Calculated properties

| Compound | Space group | Case | Theory | Remark | ²⁷Al isotropic hyperfine coupling constant [MHz] | ²⁷Al anisotropic hyperfine constant b (A∥ = a + 2b) [MHz] |
|---|---|---|---|---|---|---|
| alpha-Al2O3 | R-3c | interstitial Fe, charge -1, spin 1/2, about C1 symmetry, nucleus: Al with 6 O at 1.84 to 1.98 Å and 1 Fe at 2.26 Å, 2.26 Å from the atom with the most spin | PBEsol on HSE06 geometries | this charge is never the stable one; the isotropic part lacks core polarization | -22.5 | 1.50 |
| AlN (aluminum nitride) | - | carbon substitutional on nitrogen complexed with a vacant nitrogen site, charge -1, spin 1/2, about Cs symmetry, nucleus: Al with 3 N at 1.90 to 1.95 Å, with the most spin, mean of 2 alike | PBEsol on HSE06 geometries | the isotropic part lacks core polarization | 164 | 13.9 |